First-principles data

According to r2SCAN meta-GGA, TaNbW2Co3 (P6/mmm, #191) has a density of 14.04 g/cm³, an energy above competing phases of 93 meV/atom, a cohesive energy of 6.36 eV/atom and a states at Fermi level of 0.62 per eV per atom.